DFT results

FeAl3 (space group P42/mnm), (111) surface, ending in half a plane of Al over Al
functional: DFT-r2SCAN
direction-averaged surface stress (tensile positive): 1.8 N/m

La6N3SeS2 (space group C2/m), (100) surface, ending in La over NS
functional: DFT-r2SCAN
direction-averaged surface stress (tensile positive): 1.5 N/m

SnS (space group Cmc21), (150) surface, ending in S over Sn and S
functional: r2SCAN+rVV10
direction-averaged surface stress (tensile positive): 0.4 N/m

(11-21)-oriented Ir3TmB2 surface (space group P6/mmm, hexagonal), terminated by a half-occupied layer of Ir over TmIr2B2
functional: DFT-r2SCAN
direction-averaged surface stress (tensile positive): 4.2 N/m

LaAg2F6 (space group C2/m), (20-1) surface, ending in F over Ag, F and F
functional: DFT-r2SCAN
direction-averaged surface stress (tensile positive): -0.1 N/m

(001)-oriented ZnNi2La2 surface (space group Immm, orthorhombic), terminated by La over Ni2Zn
functional: DFT-r2SCAN
direction-averaged surface stress (tensile positive): 2.5 N/m

(10-10)-oriented Ga2Mo2C surface (space group P6_3/mmc, hexagonal), terminated by Ga (out of MoGa) over Mo (out of MoGa) and C
functional: DFT-r2SCAN
direction-averaged surface stress (tensile positive): 1.3 N/m

(111)-oriented AlLa3O surface (space group Pm-3m, cubic), terminated by a half-occupied layer of O over La3Al
functional: r2SCAN+rVV10
direction-averaged surface stress (tensile positive): 0.6 N/m

Ag6PtF12 (space group R-3), (0001) surface, ending in 3 F over 3 F and 3 Ag
functional: DFT-r2SCAN
direction-averaged surface stress (tensile positive): 0.8 N/m

HfWSi (space group Pnma), (100) surface, ending in Si over W
functional: DFT-r2SCAN
direction-averaged surface stress (tensile positive): 2.8 N/m

(11-2)-oriented Ir2La6TeSe3 surface (space group C2/m, monoclinic), terminated by Ir2La6TeSe3 over Ir2La6TeSe3
functional: r2SCAN+rVV10
direction-averaged surface stress (tensile positive): 1.0 N/m

(112)-oriented Al7Ba2Si surface (space group P-4m2, tetragonal), terminated by 2 Al over Ba2Al3Si
functional: DFT-r2SCAN
direction-averaged surface stress (tensile positive): 1.6 N/m

(121)-oriented ScYS3 surface (space group Pnma, orthorhombic), terminated by S over 2 S, S and S
functional: DFT-r2SCAN
direction-averaged surface stress (tensile positive): 0.9 N/m

(001)-oriented NiNbAs surface (space group Pnma, orthorhombic), terminated by Nb over As
functional: DFT-r2SCAN
direction-averaged surface stress (tensile positive): 2.8 N/m

Ho2CoIn8 (space group P4/mmm), (101) surface, ending in half a plane of In over In and Ho
functional: DFT-r2SCAN
direction-averaged surface stress (tensile positive): 1.7 N/m

hexagonal Sc3In (space group P63/mmc), (0001) surface, ending in Sc3In over Sc3In
functional: DFT-r2SCAN
direction-averaged surface stress (tensile positive): 0.6 N/m